Simulation summary

When Cu2TiSe3 (space group C2/m) (at 300 K) is calculated with r²SCAN, the frequency at 50% cumulative lattice thermal conductivity is 32 cm-1 and the frequency at 90% cumulative lattice thermal conductivity is 89 cm-1.

We ran r²SCAN on Rb2Hf3OF12 (space group R-3m) (at 600 K) and found that its frequency at 50% cumulative lattice thermal conductivity is 49 cm-1 and its frequency at 90% cumulative lattice thermal conductivity is 170 cm-1.

When AgMgCrF6 (space group P-31c) (at 300 K) is calculated with r2SCAN+U, the frequency at 50% cumulative lattice thermal conductivity is 57 cm-1 and the frequency at 90% cumulative lattice thermal conductivity is 257 cm-1.

When TeO3 (space group P6322) (at 300 K) is calculated with r²SCAN, the frequency at 50% cumulative lattice thermal conductivity is 98 cm-1 and the frequency at 90% cumulative lattice thermal conductivity is 191 cm-1.

When CaAlO(BO3) (space group Ccc2) (at 300 K) is calculated with r²SCAN, the frequency at 50% cumulative lattice thermal conductivity is 62 cm-1 and the frequency at 90% cumulative lattice thermal conductivity is 340 cm-1.

We ran r²SCAN on TiW7 (space group Im-3m) (at 600 K) and found that its frequency at 50% cumulative lattice thermal conductivity is 102 cm-1 and its frequency at 90% cumulative lattice thermal conductivity is 166 cm-1.

When BiCrWO6 (space group P4_2nm) (at 300 K) is calculated with r2SCAN+U, the frequency at 50% cumulative lattice thermal conductivity is 57 cm-1 and the frequency at 90% cumulative lattice thermal conductivity is 321 cm-1.

When BaPtRuO6 (space group P312) (at 600 K) is calculated with r²SCAN, the frequency at 50% cumulative lattice thermal conductivity is 61 cm-1 and the frequency at 90% cumulative lattice thermal conductivity is 174 cm-1.

We ran r2SCAN+U on Mg2TaVO6 (space group R3) (at 600 K) and found that its frequency at 50% cumulative lattice thermal conductivity is 65 cm-1 and its frequency at 90% cumulative lattice thermal conductivity is 199 cm-1.

We ran r²SCAN on orthorhombic SrNbO3 (at 300 K) and found that its frequency at 50% cumulative lattice thermal conductivity is 146 cm-1 and its frequency at 90% cumulative lattice thermal conductivity is 391 cm-1.

When Sr5Cr2N6 (space group C2/c) (at 600 K) is calculated with r²SCAN, the frequency at 50% cumulative lattice thermal conductivity is 64 cm-1 and the frequency at 90% cumulative lattice thermal conductivity is 268 cm-1.

We ran r²SCAN on olivine-type NaLuSiO4 (at 300 K) and found that its frequency at 50% cumulative lattice thermal conductivity is 58 cm-1 and its frequency at 90% cumulative lattice thermal conductivity is 143 cm-1.